Calculated properties

* orthorhombic Ca2Ni3Ge2(100) surface in Pmma, non-spin-polarized: DFT (r2SCAN) surface energy 1.21 J/m²
* orthorhombic TiO(SO4) (titanium oxide sulfate) in Pnma: r2SCAN+rVV10 crystal density 2.79 g/cm^3, signed distance to the hull of all other phases (positive above) 21 meV per atom, cohesive energy 5.42 eV per atom [lab value: TiO(SO4) (phase not stated): density 2.96 g/cm³]
* 15R-zinc monosulfide: r2SCAN+rVV10 crystal density 4.18 g/cm^3, signed distance to the hull of all other phases (positive above) -568 meV per atom, cohesive energy 3.35 eV per atom [lab value: ZnS (phase not stated): cohesive energy 602 kJ/mol (heats of formation); ZnS (wurtzite, P63mc): density 4 g/cm³ (specific gravity)]
* tetragonal Cd3BeSe4 in I-42m: the study of doping limits (r2SCAN, against HSE06's band edges) E_CBM − E_pin for n-type doping -0.49 eV, p-type doping limit relative to the valence band maximum -0.21 eV, max(n-type doping limit below CBM, p-type doping limit above VBM) -0.21 eV
* trigonal TaGeSi in P3_212: DFT (r2SCAN) formation energy -0.30 eV per atom
* α-strontium metasilicate in C2/c: HSE06 with spin-orbit coupling where it matters, at 300 K electron density-of-states effective mass (HSE06) 0.46 m0
* cubic Na3LaO3 in Pm-3m: r2SCAN+rVV10 K0 81 GPa
* trigonal Li2MnO2 in P-3m1: hybrid DFT (HSE06) theoretical direct band gap 4.40 eV